At the PBEsol+D3(BJ) level, Mg2SSe (R-3m) (+2.4% biaxial strain in the (11-20) plane) shows a mean atomic volume of 19.1 Å³/atom.
According to DFT-LDA, In3GaS4 (I-42m) has a volumetric mass density of 5.049 g/cm³, a nearest-neighbor distance averaged over all atoms of 2.520 angstrom, a unit cell dimension a of 7.556 angstrom, a c-axis length of 6.249 angstrom and an avg. NN distance at the S site (2 neighbors) of 2.378 angstrom.
Measurements on Ga0.75Al0.25As (alloy, F-43m) find a band gap of 1.81 eV (film, 300 K, direct, reflectivity). At the hybrid DFT (HSE06) level, luzonite-type AlAs₄Ga₃ (at 6 GPa) shows a computed minimum vertical band gap of 2.002 eV.
According to PBE+D3(BJ), HgO (P3221) has a lowest zone-center optical phonon frequency (negative if imaginary) of 37.81 cm^-1.
According to DFT-LDA, AgInSSe (Cc) has a ΔE_f of -0.42 eV per atom.
At the PBE+D3(BJ) level, Bi2TeSe (P3m1) shows a lowest zone-center optical phonon frequency (negative if imaginary) of 19.77 cm^-1.
According to DFT (PBEsol), SnCSi2O8 (Imm2) has a m_e* of 0.34 m_e.
At the SCC-DFTB (tight binding) level, silicon-XII (+0.5% uniaxial strain along [0001]) shows a total energy per atom referenced to zero strain of 0.178 meV per atom and a longitudinal stress in uniaxial tension (+) or compression (−) of 0.606 GPa.